According to r²SCAN+rVV10, Ba5Na2Br12 [C2/m] has a mean Bader charge (Na) of 0.87 e, a mean Bader charge (Ba) of 1.58 e and a mean Bader charge (Br) of -0.80 e.

At the r²SCAN+rVV10 level, CsYMnTe3 [Cmcm] shows a magnetic moment of 0.00 μB per atom.